Simulation summary

With PET-OMat-S (machine-learned potential), we obtain for trigonal As2 Cd4 S1 (11-20) in No. 156 (6.7 Å film) a γ_surf of 0.2 J/m2.
With revPBE+D3(BJ), we obtain for the (11-20) surface of Al2PAs in R3m (9.9 Å film) (remark: doubtful: it includes the strain energy of another functional's geometry) a γ_surf of 1.2 J/m2.